Formula, Space group, expt., Theory, Remark, Result
orthorhombic K2CuSb, Cmcm, -, r²SCAN, -, magnetic moment 0.00 μ_B/atom
monoclinic LiAuBr4, C2/c, -, HSE06+D3, -, theoretical energy band gap 1.87 eV
trigonal LiMgAlF6, P312, -, HSE06, -, theoretical energy band gap 10.30 eV
tetragonal K4CuO4, I-42m, -, r²SCAN, -, mass per unit volume 2.16 g/cm^3; signed distance to the hull of all other phases (positive above) 146 meV/atom; cohesive energy (E_coh) 3.12 eV per atom
K2HfTe3, C2/m, -, PBE, -, mass per unit volume 4.91 g/cm^3; cohesive energy (E_coh) 3.55 eV per atom
rhombohedral NiMn2WO6, R3, -, r2SCAN+U, -, max. atomic moment 4.15 μ_B; magnetisation μ_0M 0.00 T; energy gain of the FM state over the most stable alternative spin configuration -28.7 meV per magnetic atom
NiMn3S6, C2/m, -, r²SCAN, -, magnetic moment 0.90 μ_B/atom
cubic RbTaF6, Fm-3m, -, r²SCAN, -, ε(0) 3.4
tetragonal EuTi2As2, I4/mmm, -, PBE, -, magnetic moment 0.00 μ_B/atom
rhombohedral LiSrMg3Bi3, R3m, -, HSEsol, -, magnetic moment 0.00 μ_B/atom
Na3Mg2PBr4, R-3m, -, derived from G0W0 with the Bethe-Salpeter equation (from r2SCAN), -, theoretical absolute difference between the optical band gap and 4.4 eV 0.68 eV
B2O3, P21/m, -, r2SCAN+rVV10, -, magnetic moment 0.00 μ_B/atom
orthorhombic PbO2, Pnma, "PbO2 (P42/mnm): cohesive energy = 232 kcal/mol; PbO2 (plattnerite, P42/mnm): density = 9.375 g/cm³ (given as specific gravity)", r2SCAN+rVV10, -, mass per unit volume 9.44 g/cm^3; cohesive energy (E_coh) 3.89 eV per atom
KCuZnS2, I-4m2, "KCuZnS2 (tetragonal, I4/mmm): density = 3.78 g/cm³ (calculated from X-ray cell)", r2SCAN+rVV10, -, mass per unit volume 3.95 g/cm^3; signed distance to the hull of all other phases (positive above) 15 meV/atom; cohesive energy (E_coh) 3.49 eV per atom
Si4H9Cl5, P1, -, r2SCAN+D4, -, magnetic moment 0.00 μ_B/atom
monoclinic KLiP2O6, P21, -, HSE06, -, theoretical lowest direct bandgap 7.35 eV
tetragonal Ru2NbO6, P42/mnm, -, r²SCAN, -, max. atomic moment 0.70 μ_B; magnetisation μ_0M 0.00 T; absolute spin polarisation at the Fermi level 0.0 %; energy gain of the FM state over the most stable alternative spin configuration -59 meV per magnetic atom
tetragonal Ta4WPt2Ge, I4/mcm, -, r²SCAN, -, modulus of elasticity in shear 78 GPa; tensile modulus 211 GPa
orthorhombic Ca2Rh5B4, Fmmm, -, r²SCAN, -, bulk modulus 171 GPa
rhombohedral AlRhS3, R3c, -, r²SCAN, -, enthalpy of formation -0.91 eV per atom
SrMnO2, Cmcm, -, r2SCAN+rVV10, -, max. atomic moment 3.15 μ_B; magnetisation μ_0M 0.00 T; absolute spin polarisation at the Fermi level 0.0 %; energy gain of the FM state over the most stable alternative spin configuration -42 meV per magnetic atom
HoHgCd, Immm, -, r²SCAN, 4f moments left out; the magnetic order is undecided, max. atomic moment 0.08 μ_B; magnetisation μ_0M 0.02 T; absolute spin polarisation at the Fermi level 14 %; energy gain of the FM state over the most stable alternative spin configuration 1 meV per magnetic atom
triclinic Li4Pt5O12, P-1, -, r²SCAN, -, QTAIM atomic charge q(O) -0.96 e
LaRh4As3, P4/mmm, -, r²SCAN, -, enthalpy of formation -0.81 eV per atom